formula & case & functional & remark & oxygen-17 quadrupolar coupling C_Q [MHz] \\
\hline
amorphous InGaZnO$_{4}$ generated with a cooling rate of 3 K/ps & O atom (bonded to 2 In and 1 Ga at 1.85 to 2.21 Å), melt-quench model no. 8, without defects & r2SCAN with semicore states & such values missed their lab check; a learned potential made the glass & 5.72 \\